{"formula": "CuO12V5", "sg": "C2, #5", "xc": "r2SCAN+U", "shear modulus G [GPa]": 33, "tensile modulus [GPa]": 86}
{"formula": "CuGaSTe", "sg": "I2_12_12_1, #24", "xc": "HSEsol", "electronic part of the relative permittivity (ε_el)": 8.11, "frequency of the softest optical mode at the Brillouin-zone center [cm^-1]": 61, "frequency of the highest optical mode at the Γ point (LO–TO splitting included) [cm^-1]": 343}